V_Si on the Ca/Si-terminated (001) surface of CrB-type CaSi, non-reconstructed surface | RPBE + transition-state theory with r²SCAN vibrations (remark: the same calculation in r2SCAN missed its lab check on pure metals' adatoms; may not be converged with the cell's size; this ideal face wouldn't be stable in equilibrium) | log10 of the defect diffusivity perpendicular to [100] in cm²/s at 300 °C: -14.3
Mo(110) with 5.4×10¹⁴ Cl/cm² on its terrace, etch step *MoO2Cl + *Cl → MoO2Cl2(g) (the Mo is an adatom, and takes Cl from the terrace), A = 1.12 nm² per surface cell | transition-state theory on r²SCAN+rVV10 (remark: not checked against measurements; the products lie above the transition state) | log k (k in s⁻¹) for barrier crossing from the initial state at 25 °C: 10.6 | log k (k in s⁻¹) for barrier crossing from the initial state at 250 °C: 11.5 | log k (k in s⁻¹) for barrier crossing from the initial state at 600 °C: 12.0
HfO2/SiO2 on Si(001) (model 2), mean line of the regular Si atoms inside the amorphous SiO2 on the channel's upper face in a stack | PBEsol ΔSCF on HSE06 geometries (remark: one small model of the interface; the frozen core made Si's shifts 12% too large in test molecules; includes this model's interface dipole) | ΔBE(Si 2p) vs. the mean in the Si interior: 3.73 eV
initially bare Ir(111), after adsorbing 1.3 N per nm², 0.76 nm² cell | r²SCAN+rVV10 | mean Bader charge (added N bonded to 3 Ir, in an hcp hollow): -0.79 e | mean N-Ir bond length (added N bonded to 3 Ir, in an hcp hollow): 1.943 Å